We ran HSE06 hybrid DFT on RbAuGeSe3 in #12 and found that its calculated band gap is 1.7 eV.